Calculated properties

* B1 O3 Y1 (space group R-3c): r2SCAN meta-GGA formation energy -3.35 eV per atom
* La4Sc4PS10Cl (space group P1), (10-1) surface: r2SCAN meta-GGA surface energy 0.66 J/m²